Compound  System  Theory  Remark  Bader charge of the reacting Sr atom at the transition state [e]  Bader charge of the reacting O atom at the transition state [e]  Bader charge of the reacting P atom at the transition state [e]  Bader charge of the reacting F atom at the transition state [e]
tetragonal SrTiO3(001) exposing a bare SrO surface plane  etch step PF3(g) → F (on 3 Sr and 1 Ti) + PF2 (on 1 O and 2 Sr), with the surface's Ti-O, Sr-O and Sr-O parted (PF3 breaking its P-F bond), A = 1.21 nm² per surface cell  r²SCAN+rVV10  the saddle covers only a later part of the step; the saddle may be that of another motion  1.66  -1.56  2.34  -0.85